Computed values

Within optB88-vdW//rev-vdW-DF2, CH2NH2(ads) → CH2NH(ads) + H(ads) on Si-terminated NiSi2(111) (remark: the same calculation in rev-vdW-DF2 missed its lab check) is found to have an activation barrier from the adsorbed reactant of 1.00 eV. Within rev-vdW-DF2, RuCl2(CO)2(a) → RuCl(CO)2(a) + Cl(a) on the Ru(0001) facet (remark: this method missed its lab check) is found to have an activation barrier from the adsorbed reactant of 0.11 eV.